Simulation summary

rhombohedral ordered Cd0.5Hg0.5S (11-20) surface (R3m), 6.2 Å thick film by HSE06@PBE => electron affinity 4.1 eV
monoclinic GaTe (C2/m), sheet, 2 layers by LDA => electron affinity 4.0 eV
CsGaS2-mC16 (001) surface, 13.8 Å thick film by PBE => electron affinity 2.6 eV
orthorhombic Mg3Se2S (010) surface (Cmc21), 10.8 Å thick film by r²SCAN => electron affinity 3.1 eV
trigonal ordered GaP0.5As0.5 (11-20) surface (P3m1), 3.9 Å thick film by PBE => electron affinity 3.7 eV
orthorhombic ordered Mg0.25Cd0.75O (010) surface (Amm2), 12.9 Å thick film by HSE06 => electron affinity 4.6 eV
monoclinic ordered In0.5Ga0.5Se0.75Te0.25 (Pm), 2D sheet, 2L by HSE06@PBE (remark: doubtful) => electron affinity 4.0 eV
monoclinic ordered Mg0.6Zn0.4O (100) surface (C2/m), 4.3 Å thick film by HSE06+D4 => electron affinity 5.0 eV